Simulation summary

| compound | symmetry | functional | remark | RuCuAl₄–CoCuAl₄ mixing energy (P4/mmm endmembers as reference) [meV per atom] |
|---|---|---|---|---|
| CoRuCu₂Al₈ | I4/mmm, No. 139 | DFT (PBEsol) | doubtful: the cell and its end members may not have kept one structure | 7.348 |